Calculated properties

Compound  Space group  Case  Theory  Result
Mg6SnSiNF  F-43m  -2.4% uniaxial deformation along [111]  HSE06 hybrid DFT  volume 16.2 Å3/atom
Ca2MnSe3  Cmcm  spins ferromagnetic  BLYP  highest spin magnetic moment among all atomic sites 4.205 Bohr magnetons
Hf2RuPdP2  P-4m2  -  HSE06 hybrid DFT  calculated lowest direct bandgap 1.463 eV; hole effective mass (harmonic mean over directions) 0.566 m₀
rutile vanadium dioxide  -  applied [001]–[100] shear of +1.5%  r2SCAN+D3(BJ)  net spin moment 0.33 μB/atom